Calculated properties

Calculations on CdZnTe2 (I-42d) with r2SCAN+rVV10 yield a density of 5.77 g cm⁻³, an E_hull (compound itself excluded from the hull) of 4 meV per atom and a cohesive energy of 2.53 eV/atom.

Calculations on monoclinic Sc₂NiSi (No. 11) with r2SCAN+rVV10 yield a density of 4.23 g cm⁻³, an E_hull (compound itself excluded from the hull) of 40 meV per atom, a cohesive energy of 5.25 eV/atom and a total DOS at the Fermi energy of 0.19 per eV per atom.

With DFT-r2SCAN, we obtain for orthorhombic BaIr₂In₅ (No. 71) a density of 9.32 g cm⁻³, an E_hull (compound itself excluded from the hull) of -14 meV per atom, a cohesive energy of 3.95 eV/atom and a total DOS at the Fermi energy of 0.48 per eV per atom.

With DFT-r2SCAN, we obtain for orthorhombic Y₆Ga₂Al (No. 71) a density of 4.74 g cm⁻³, an E_hull (compound itself excluded from the hull) of -6 meV per atom, a cohesive energy of 4.26 eV/atom and a total DOS at the Fermi energy of 0.43 per eV per atom.

Calculations on rhombohedral CuS (copper monosulfide) (No. 166) (no spin) with DFT-r2SCAN yield a density of 4.63 g cm⁻³, a cohesive energy of 3.64 eV/atom and a total DOS at the Fermi energy of 0.281 per eV per atom. When CuS (P63/mmc) is measured, the cohesive energy is 670.2 kJ/mol (standard enthalpy of atomisation at 298 K). When CuS (covellite, P63/mmc) is measured, the density is 4.7 g/cm³ (specific gravity).

Calculations on tetragonal Nb₃Si (No. 82) with DFT-r2SCAN yield a density of 7.48 g cm⁻³, an E_hull (compound itself excluded from the hull) of 47 meV per atom, a cohesive energy of 6.44 eV/atom and a total DOS at the Fermi energy of 0.69 per eV per atom. In experiments on Nb3Si (Ti3P type, P42/n), the density is 7.53 g/cm³.

Calculations on chalcopyrite CuBS₂ with r2SCAN+rVV10 yield a density of 4.12 g cm⁻³, an E_hull (compound itself excluded from the hull) of -23 meV per atom and a cohesive energy of 4.61 eV/atom.

With r2SCAN+U, we obtain for triclinic YbVO₃ (No. 2) a density of 8.25 g cm⁻³, an E_hull (compound itself excluded from the hull) of -44 meV per atom and a total DOS at the Fermi energy of 0.62 per eV per atom.

Calculations on tetragonal Mg₃Nb₂O₈ (No. 88) with DFT-r2SCAN yield a density of 4.37 g cm⁻³, an E_hull (compound itself excluded from the hull) of 65 meV per atom and a cohesive energy of 6.07 eV/atom.

Calculations on triclinic Hg₃GeO₄ (No. 1) with DFT-r2SCAN yield a density of 8.38 g cm⁻³ and an E_hull (compound itself excluded from the hull) of 43 meV per atom.

With DFT-r2SCAN, we obtain for tetragonal Sc₂RhAl (No. 123) a density of 5.08 g cm⁻³, an E_hull (compound itself excluded from the hull) of 30 meV per atom, a cohesive energy of 5.04 eV/atom and a total DOS at the Fermi energy of 0.55 per eV per atom.

Calculations on ThNF (R-3m) with DFT-r2SCAN yield a density of 9.34 g cm⁻³, an E_hull (compound itself excluded from the hull) of -122 meV per atom and a cohesive energy of 6.98 eV/atom.

With DFT-r2SCAN, we obtain for 2H-copper scandium oxide (No. 194) a density of 4.59 g cm⁻³, an E_hull (compound itself excluded from the hull) of 12 meV per atom and a cohesive energy of 5.98 eV/atom.

Calculations on monoclinic ordered Hf₀.₅Ti₀.₅Se₂ (No. 10) with r2SCAN+rVV10 yield a density of 6.34 g cm⁻³, an E_hull (compound itself excluded from the hull) of 15 meV per atom and a cohesive energy of 5.14 eV/atom.

With r2SCAN+rVV10, we obtain for monoclinic Bi₄O₅Cl₂ (No. 14) a density of 7.10 g cm⁻³, an E_hull (compound itself excluded from the hull) of 80 meV per atom and a cohesive energy of 3.83 eV/atom.

With DFT-r2SCAN, we obtain for trigonal Sr₃Mg₂In (No. 164) a density of 3.35 g cm⁻³, an E_hull (compound itself excluded from the hull) of 48 meV per atom, a cohesive energy of 2.10 eV/atom and a total DOS at the Fermi energy of 0.65 per eV per atom.

Calculations on orthorhombic SrAl₂S₄ (strontium thioaluminate) (No. 66) with r2SCAN+rVV10 yield a density of 2.75 g cm⁻³, an E_hull (compound itself excluded from the hull) of 10 meV per atom and a cohesive energy of 4.80 eV/atom.

With DFT-PBEsol, we obtain for tetragonal CeOs₂Si₂ (No. 139) a density of 11.46 g cm⁻³, an E_hull (compound itself excluded from the hull) of -54 meV per atom and a total DOS at the Fermi energy of 0.99 per eV per atom.

Calculations on Th3OsSe2 (C2/m) with DFT-r2SCAN yield a density of 10.47 g cm⁻³, an E_hull (compound itself excluded from the hull) of -25 meV per atom, a cohesive energy of 6.56 eV/atom and a total DOS at the Fermi energy of 0.69 per eV per atom.

Calculations on orthorhombic HgCd₂S₃ (No. 44) with DFT-r2SCAN yield a density of 5.64 g cm⁻³, an E_hull (compound itself excluded from the hull) of 15 meV per atom and a cohesive energy of 2.52 eV/atom.

With DFT-r2SCAN, we obtain for triclinic Na₂HfSi₂O₇ (No. 2) a density of 4.39 g cm⁻³, an E_hull (compound itself excluded from the hull) of -11 meV per atom and a cohesive energy of 6.17 eV/atom.

Calculations on rhombohedral Zr₂TaC₂ (No. 166) with DFT-r2SCAN yield a density of 8.83 g cm⁻³, an E_hull (compound itself excluded from the hull) of 88 meV per atom, a cohesive energy of 7.69 eV/atom and a total DOS at the Fermi energy of 0.28 per eV per atom.

With DFT-r2SCAN, we obtain for orthorhombic ScTi₃N₄ (No. 65) a density of 5.14 g cm⁻³, an E_hull (compound itself excluded from the hull) of 11 meV per atom, a cohesive energy of 6.65 eV/atom and a total DOS at the Fermi energy of 0.38 per eV per atom.

Calculations on trigonal InCrTeO₆ (No. 163) with DFT-r2SCAN yield a density of 6.30 g cm⁻³, an E_hull (compound itself excluded from the hull) of 13 meV per atom and a cohesive energy of 4.52 eV/atom.